Calculations on thermal ALD of Ni on Ni(111) using Ni(Me-amd)2 followed by O3 and then H2 (doses: 10 Pa for 2 s then 100 Pa for 10 s then 100 Pa for 10 s, with 5 s purges, Me-amd: N,N'-dimethylacetamidinate) with a mean-field microkinetic model on r²SCAN+rVV10//rev-vdW-DF2 (worse than guessing on published processes) (remark: this model missed its lab check; the model has no sink for the precursor's carbon, so any that stays limits growth; self-limited growth) yield a net growth per cycle (GPC) of Ni at 200 °C of 1.4 atoms/nm², a net growth per cycle (GPC) of Ni at 300 °C of 1.4 atoms/nm² and a net growth per cycle (GPC) of Ni at 400 °C of 2.3 atoms/nm².
Calculations on thermally driven atomic layer deposition of NiSi on (111)-oriented, Ni/Si-terminated NiSi via successive Ni(acac)2, Si2Cl6 and H2 doses (doses: 10 Pa for 2 s then 100 Pa for 10 s then 100 Pa for 10 s, with 5 s purges, acac: acetylacetonate) with a mean-field microkinetic model on r²SCAN+rVV10//rev-vdW-DF2 (worse than guessing on published processes) (remark: this model missed its lab check; growth from the precursor alone may be false; the model has no sink for the precursor's carbon, so any that stays limits growth; saturation is unsure, as dense layers rebuild the surface; no growth of NiSi, with solid C favoured; that may be false, as this functional puts deposition too far uphill; not yet steady) yield a net growth per cycle (GPC) of Ni at 300 °C of 0.026 atoms/nm² and a net growth per cycle (GPC) of Si at 300 °C of 0.012 atoms/nm².